First-principles data

VMnF₆ in P1̄ was studied in r2SCAN+U shifted to the HSE06 gap, where its refractive index at long wavelengths equals 1.75, its electronic permittivity equals 3.08, its refractive index at 589 nm equals 2.05, its birefringence at long wavelengths equals 0.077, its birefringence at 589 nm equals 0.281 and its onset of direct absorption at 1 per μm equals 2.28 eV.
C₁₈H₁₆N₂O₄ in P1̄ was studied in r2SCAN+rVV10, where its nearest neighbours (H–O) equals 1.05 Å, its nearest neighbours (C–H) equals 1.08 Å, its nearest neighbours (C–O) equals 1.23 Å, its nearest neighbours (C–N) equals 1.33 Å and its nearest neighbours (C–C) equals 1.34 Å.
ScRbO₂ in R3̄m was studied in HSE06, where its calculated least direct gap equals 5.32 eV and its calculated band gap with spin-orbit coupling equals 4.91 eV.
Within r2SCAN+U+rVV10, K2Ni(CO3)2·4H2O in P21/c is found to have a bulk over shear modulus of 3.01, a longitudinal sound speed of 4.39 km/s, a transverse sound speed of 2.11 km/s, a mean sound speed of 2.37 km/s, a Debye temperature of 330 K and a minimum lattice thermal conductivity of 1.0 W/(m K).